Calculated properties

Compound & Symmetry & Case & Theory & Phonon thermal diffusivity [mm²/s] & Specific-heat-weighted anharmonic phonon linewidth in percent of frequency \\
\hline
manganese(II) metaphosphate & C2/c, No. 15 & T = 300 K & r²SCAN+U & 0.56 & 3.3 \\
KNaTeO3·3H2O & P31c & at 300 kelvin & DFT-r2SCAN & 0.57 & 5.3 \\
CH4LiN3 & P21/c & at 300 K & r²SCAN+rVV10 & 1.8 & 1.9 \\
lithium hexahydroxostannate & P2$_{1}$/c, No. 14 & T = 300 K & DFT-r2SCAN & 1.9 & 2.5 \\